Task: estimate the PBE+U result for DyCrO$_3$ (Pnma).
Answer: ΔE$_f$ -3.23 eV atom⁻¹

Task: estimate the DFT (PBE) result for InBSeF$_4$ (F$\bar{4}$3m).
Answer: ΔE$_f$ -1.89 eV atom⁻¹

Q: What does r2SCAN meta-GGA give for RuFeAl$_2$ (P4/mmm) (remark: doubtful: it includes the strain energy of another functional's geometry)?
A: The ΔE$_f$ is -0.44 eV atom⁻¹.

Q: What does r2SCAN+rVV10 give for Y$_2$TiSiO$_7$ (Cm)?
A: The ΔE$_f$ is -3.60 eV atom⁻¹.

Task: estimate the DFT-LDA result for BiSbSeTe$_2$ (C2/m) (C2/m atomic arrangement with 56% mixed pairs).
Answer: ΔE$_f$ -0.25 eV atom⁻¹

Task: estimate the r2SCAN meta-GGA result for VW$_2$Mo$_3$C$_6$ (P3m1).
Answer: ΔE$_f$ -0.21 eV atom⁻¹

Q: What does DFT-LDA give for TiFe5Co6 (P2/m)?
A: The ΔE$_f$ is -0.03 eV atom⁻¹.

Q: What does DFT (PBE) give for WPt$_6$Al$_6$ (Cm) (remark: doubtful: it includes the strain energy of another functional's geometry)?
A: The ΔE$_f$ is -0.62 eV atom⁻¹.

Task: estimate the PET-MAD-S 1.6 (machine-learned potential) result for Na$_2$SrSiS$_4$ (I$\bar{4}$2m).
Answer: ΔE$_f$ -1.52 eV atom⁻¹

Q: What does DFT (PBE) give for CdCO (I2$_1$2$_1$2$_1$)?
A: The ΔE$_f$ is 0.27 eV atom⁻¹.

Q: What does WC give for ordered Ge$_{0.25}$Si$_{0.75}$O$_2$ (C2) (remark: doubtful: it includes the strain energy of another functional's geometry)?
A: The ΔE$_f$ is -2.47 eV atom⁻¹.

Q: What does r2SCAN meta-GGA give for ordered Hf$_{0.75}$Zr$_{0.25}$O$_2$ (Amm2) (remark: doubtful: it includes the strain energy of another functional's geometry)?
A: The ΔE$_f$ is -3.75 eV atom⁻¹.

Task: estimate the r2SCAN meta-GGA result for ZrW3Si4 (Pmm2) (remark: doubtful: it includes the strain energy of another functional's geometry).
Answer: ΔE$_f$ -0.07 eV atom⁻¹

Task: estimate the DFT (PBEsol) result for Cs$_2$CuBiF$_6$ (P4/mmm).
Answer: ΔE$_f$ -2.19 eV atom⁻¹

Task: estimate the SevenNet-0+D3(BJ) (machine-learned potential) result for Ba$_4$CdO$_5$ (I4/mmm).
Answer: ΔE$_f$ -2.32 eV atom⁻¹

Q: What does SevenNet-l3i5 (machine-learned potential) give for RuMoCN (P6$_3$mc)?
A: The ΔE$_f$ is 0.21 eV atom⁻¹.